DFT results

low-cristobalite SiO₂(101) carrying 4.9 single (Q³) SiOH groups per 100 Å², reaction OH* + phenol → OPh* + H2O (surface group's replacement), cell area 1.63 nm² by RPBE//r2SCAN+rVV10 (remark: not checked against measurements) -> energy change on reactant adsorption (adsorbed minus separated) -0.22 eV, E(separated products) − E(separated reactants) 0.34 eV, reaction energy ΔE at the best site sampled, with reactants and products at infinite separation 0.30 eV, net energy change for adsorption plus surface reaction, starting from separated reactants and excluding product desorption 0.25 eV, volatile by-product desorption energy 0.09 eV
Ge(100)-(2×1), with one H on each dimer atom, reaction Ge-H* + InMe3 → Ge-Me* + InHMe2 (ligand's swap with surface hydrogen), 1.28 nm² cell by ωB97M-V//r2SCAN+rVV10 (remark: not checked against measurements) -> energy of adsorption before reaction, with negative values for bound states -0.60 eV, energy of reaction between isolated reactants and isolated products -0.09 eV, E_rxn with the gaseous product still adsorbed, relative to the separated reactants -0.62 eV, energy of desorption of the gaseous product 0.53 eV